formula; system; functional; remark; passivation reaction energy (negative if exothermic) exchanging atoms with black P and Si (Fermi level at mid-gap of Si) [eV]
Si(001)/Si2N2O system; Si dangling bond (backed by three Si, a centre of the Pb family) with P in place of the Si near the interface, 0.9 angstroms inside the silicon from interface 1; HISS; "one site in one model; not checked against measurements"; -1.04